According to PBEsol, Pt$_4$Se$_3$SO$_{16}$ [Imm2] (remark: doubtful: the cell and its end members may not have kept one structure) has a mixing enthalpy with respect to Cmcm PtSeO$_4$ and Cmcm PtSO$_4$ of 3.161 meV per atom.